We ran r2SCAN on Rh_i in a-SiN:H ([H] = 20 at.%) (mean over cells' lowest sites) (remark: not checked against measurements; the glass is a bond-switching model; the guest binds to a flaw of the glass in some cells; inside a band) and found that its triple donor level (+3/+2) above E_v is -0.52 eV.
When an erbium-on-silicon substitution in 4H-carborundum (on the 2a site with 4 C neighbours at a mean 1.88 Å) is calculated with r2SCAN with HSE06 band edges (remark: this method missed its lab check on levels), the zero-phonon line for electron capture in charge state 0 is 2.22 eV, the relaxation energy for electron capture in charge state 0 is 0.36 eV, the mean phonon energy ħω for electron capture at q = 0 is 67 meV, the HR factor S, lower limit (e⁻ capture, charge state 0) is 5.4, the classical ΔE_b for nonradiative electron capture at charge 0 is 2.40 eV and the spectral width of the emission at T = 300 K (e⁻ capture, initial q = 0) is 0.40 eV.
We ran r2SCAN ΔSCF on r2SCAN+rVV10 geometries on an S atom (in F3S; bonded to 3 F, and to Ni of the surface) of reacted SF6 (split into F3S (on Ni) and 3 × F (on Al)) on bare, unpassivated (110) NiAl (coverage 1.08 per nm²) (remark: its lab check passed, but had no case like this; other products may be lower) and found that its S 2p3/2 XPS peak position on a Fermi-referenced binding-energy scale calibrated with one measured line is 167.43 eV.
When a pair of neutral Cd and La atoms in vacuum (lowest electronic state found, the interaction energy over the bare nuclei's repulsion) is calculated with scalar-relativistic r2SCAN (remark: not checked against measurements), the Coulomb screening function at an internuclear distance of 0.35 Å is 0.0865, the Coulomb screening function at an internuclear distance of 0.4 Å is 0.0690, the Coulomb screening function at an internuclear distance of 0.45 Å is 0.0557, the Coulomb screening function at an internuclear distance of 0.5 Å is 0.0455, the Coulomb screening function at an internuclear distance of 0.6 Å is 0.0302 and the Coulomb screening function at an internuclear distance of 0.7 Å is 0.0207.
When an O atom (bonded to 3 In at 2.05 to 2.15 Å) in amorphous 3:1:2 indium-gallium-zinc oxide (defect-free, quenched sample 5) is calculated with r2SCAN with semicore states (remark: such values missed their lab check; a learned potential made the glass), the ¹⁷O quadrupolar coupling constant C_Q is 5.60 MHz.
When antipolar o-ZrO₂ (Pbca) with Ti substituted at 6.25% of the cation sites (clamped to the polar phase's (111) plane at 0% biaxial strain, in its own lowest orientation, one quasi-random Zr30Ti2O64 cell) is calculated with HSE06 on r2SCAN+rVV10 geometries (remark: not checked against measurements), the computed bandgap (counting any defect levels) is 4.63 eV.
We ran HSE06 on Ir on Hf's site in monoclinic HfO2 (P21/c) (net spin 1 μB at charge 0 and 0 μB at charge -1) (remark: such values missed their lab check) and found that its relaxation energy in charge state 0, from the equilibrium geometry of charge state -1 is 0.85 eV, its Huang–Rhys factor on the q = 0 potential energy surface, starting from the q = -1 structure is 18, its effective phonon frequency ħΩ for charge state 0 in the 0/-1 configuration coordinate diagram is 39 meV, its relaxation energy in charge state -1, from the equilibrium geometry of charge state 0 is 0.88 eV, its Huang–Rhys factor on the q = -1 potential energy surface, starting from the q = 0 structure is 19 and its effective phonon frequency ħΩ for charge state -1 in the 0/-1 configuration coordinate diagram is 38 meV.
We ran PBEsol on an interstitial zinc atom in zinc-blende Si₀.₅Ge₀.₅ (an ordered alloy, in the lowest form on its migration path) (remark: not checked against measurements) and found that its relaxation volume of the defect with charge 0 is 12.7 Å3.